First-principles data

monoclinic lead vanadium oxide Pb<sub>2</sub>V<sub>2</sub>O<sub>7</sub> [#14], temperature: 300 by Boltzmann equation in r2SCAN+U+rVV10 => mean fractional linewidth ⟨Γ/ω⟩ at T = 300 K from the r2SCAN+U phonon Boltzmann equation 5.81 %, relative contribution of phonon coherences to the lattice thermal conductivity at 300 K (BTE, r2SCAN+U) 48.92 %